First-principles data

Compound, Case, Theory, Remark, Result
SiC* -> C* + Si* on Al-terminated RuAl(100), -, r²SCAN+rVV10//rev-vdW-DF2, not checked against measurements, reaction energy with each species adsorbed separately 0.53 eV
pristine Cu(111), "reaction C4H9S* + NH3 → BuSH + NH2* at a full inhibitor layer of butanethiol (bound by BuSH → C4H9S* + ½ H2; 6.1 per nm²), lateral cell area: 1.48 nm²", rev-vdW-DF2//r²SCAN+rVV10, r2SCAN+rVV10 missed its lab check on layers' densities and losses, "final-state energy with products adsorbed, relative to reactants at infinite separation 1.51 eV; ΔE_rxn (separated reactants → separated products) 2.21 eV; E_des of the gaseous product 0.70 eV"
the reaction N(CH3)3* + O* → CH3N(CH2)CH3* + OH* on Ru(0001), -, rev-vdW-DF2, not checked against measurements, reaction energy with each species adsorbed separately 0.33 eV
reaction Nb(cyclo[CCHCHCHCH])(Cp)* → Nb(Cp)* + cyclo[CCHCHCHCH]* on Si-terminated NbSi2(10-12), -, optB88-vdW//rev-vdW-DF2, this method puts whole depositions too far uphill; the surface itself rearranges, reaction energy with each species adsorbed separately -0.70 eV
the reaction CH3O* → HCHO* + H* on Mo/Si-terminated tetragonal MoSi2(110), -, rev-vdW-DF2, not checked against measurements, reaction energy with each species adsorbed separately -0.02 eV
reaction SiC* → C* + Si* on Si-terminated Mo3Si(110), -, RPBE//rev-vdW-DF2, not checked against measurements, reaction energy with each species adsorbed separately 0.43 eV
the reaction cyclo[CCH(O)CH2CH2CCHCH2CH2]* + O* → cyclo[CCH(O)CH2CH2CCHCH2CH]* + OH* on Rh(211), -, optB88-vdW//rev-vdW-DF2, not checked against measurements, reaction energy with each species adsorbed separately -0.62 eV
the reaction Mo(NH)(CO)3* → MoN(CO)3* + H* on Mo/N-terminated β-Mo2N(001), -, optB88-vdW//rev-vdW-DF2, this method puts whole depositions too far uphill, reaction energy with each species adsorbed separately 0.28 eV
the reaction CH3NCH2* → CH3NCH* + H* on Si-terminated C54-TiSi2(111), -, rev-vdW-DF2, not checked against measurements, reaction energy with each species adsorbed separately 0.17 eV
the reaction MoO2Cl2* → MoOCl2* + O* on Mo(110) precovered with 6.2 O per nm², 1.12 nm² cell, RPBE//rev-vdW-DF2, "this method puts whole depositions too far uphill; the layer rearranges into a higher form than its reference, and a lower one may exist; an adsorbed state may be short-lived; it may split as it lands", reaction energy with each species adsorbed separately 0.02 eV
reaction Ti(CH3CH(CH2)CH3)(N(CH3)2)2Cl* → Ti(CH3C(CH2)CH3)(N(CH3)2)2Cl* + H* on Al-terminated γ-TiAl(110), -, r²SCAN+rVV10//rev-vdW-DF2, this method puts whole depositions too far uphill; the slab's lower magnetic state isn't used, reaction energy with each species adsorbed separately 0.12 eV
a-SiO2 with a surface OH coverage of 4.1 per nm², "reaction O-H* + Ge2H6 → O-GeH2(GeH3)* + H2, lateral cell area: 1.45 nm²", ωB97M-V//r²SCAN+rVV10, not checked against measurements; one patch of a glass that a learned potential made; the slab has a lower form, "final-state energy with products adsorbed, relative to reactants at infinite separation -0.42 eV; ΔE_rxn (separated reactants → separated products) -0.39 eV; E_des of the gaseous product 0.02 eV"
CH3CHCHCCH(a) → CH3CCHCCH(a) + H(a) on IrAl(110)-Al/Ir, -, r²SCAN+rVV10//rev-vdW-DF2, not checked against measurements, reaction energy with each species adsorbed separately -0.19 eV
Re(0001) with a terrace O density of 3.8 per nm², "etch step *ReO + *O → ReO2(g) (the Re is an adatom, and takes O from the terrace), lateral cell area of 1.05 nm²", r²SCAN+rVV10, not checked against measurements; the open-shell product is less sure, energy change of reaction through to fully separated products 5.82 eV; desorption energy of the volatile product 5.59 eV; desorption energy of the gas-phase product from its most stable adsorbed configuration found 6.04 eV
amorphous MgAl2O4, "reaction Mg-O + H2O → Mg-OH + H-O of one molecule with one Mg-O bond, at one 2.2 Å bond picked as typical, with the attacked Mg bonded to 5 O, and the leaving O to 2 Al and 2 Mg at angles of 90°, 95° and 106° to the bond", PBE0-D3(BJ) on r²SCAN+rVV10 geometries, the same calculation in r2SCAN+rVV10 missed its lab check on reaction energies; a learned potential made the glass; other bonds change too; the search is unsure in glasses with a metal, overall reaction energy from the free gas molecule and guest-free glass to the product (negative if downhill) 0.27 eV
hydroxylated m-ZrO2(-111) with 4.5 bridging OH/nm², "reaction C4H12NSi* + H2 → C4H13NSi + H* at a full inhibitor layer of bis(dimethylamino)dimethylsilane (bound by SiMe2(NMe2)2 + H* → SiC4H12N* + C2H7N; 2.3 per nm²), lateral cell area: 1.33 nm²", ωB97M-V//r²SCAN+rVV10, r2SCAN+rVV10 missed its lab check on layers' densities and losses, ΔE_rxn (separated reactants → separated products) 2.28 eV
amorphous InGaZnO4 with 6.9 OH per nm², "reaction O-H* + O-Ti(OiPr)3* → (O)2Ti(OiPr)2* + iPrOH (later ligand exchange; following O-H* + Ti(OiPr)4 → O-Ti(OiPr)3* + iPrOH; the grafted Ti is bonded to one O and one OH of the surface), 1.16 nm² cell", ωB97M-V//r²SCAN+rVV10, not checked against measurements; one patch of a glass that a learned potential made, "net reaction energy to the desorbed, separated products 1.05 eV; pre-desorption reaction energy (to adsorbed products) 0.09 eV; desorption energy of the gas-phase product 0.96 eV"
splitting of NH2NH* into co-products NH2* and NH* on the (110) face of tungsten, -, optB88-vdW//rev-vdW-DF2, not checked against measurements, reaction energy with each species adsorbed separately -2.43 eV
CH* + NH* formation from CHNH* on the (10-11) plane of ε-TaN with a terminating N layer, -, r²SCAN+rVV10//rev-vdW-DF2, not checked against measurements, reaction energy with each species adsorbed separately -0.86 eV
the reaction cyclo[C(CH3)(SiCl)CHCHCHCH]* → cyclo[C(CH3)(Si)CHCHCHCH]* + Cl* on Si-terminated PtSi(011) (axes b < a < c), -, r²SCAN+rVV10//rev-vdW-DF2, not checked against measurements; the surface itself rearranges, reaction energy with each species adsorbed separately -0.35 eV
the reaction Ni(iPr-dad)2* → Ni(iPr-dad)* + iPr-dad* on Ni-terminated δ-Ni2Si(100) (axes b < a < c), "iPr-dad: 1,4-diisopropyl-1,4-diazabutadiene", optB88-vdW//rev-vdW-DF2, this method puts whole depositions too far uphill, reaction energy with each species adsorbed separately -2.04 eV
Rh(C2H5)(PF3)2* → Rh(PF3)2* + C2H5* on Al/Rh-terminated RhAl(110), -, RPBE//rev-vdW-DF2, this method puts whole depositions too far uphill, reaction energy with each species adsorbed separately -0.58 eV
Hf(NH)I(a) → Hf(NH)(a) + I(a) on HfN(100)-Hf/N, -, RPBE//rev-vdW-DF2, this method puts whole depositions too far uphill; the program warned about an electronic state, reaction energy with each species adsorbed separately 0.64 eV
Na2Si2O5 (amorphous), "reaction Si-O + H2O → Si-OH + H-O of one molecule with one Si-O bond, one 1.67 Å bond screened for low product energy, nearest neighbours 4 O for the attacked Si and 2 Si plus 1 Na for the leaving O, whose remaining bonds lie 92° and 150° from this one", rev-vdW-DF2 on r²SCAN+rVV10 geometries, the same calculation in r2SCAN+rVV10 missed its lab check on reaction energies; a learned potential made the glass; other bonds change too; the search is unsure in glasses with a metal, overall reaction energy from the free gas molecule and guest-free glass to the product (negative if downhill) -1.21 eV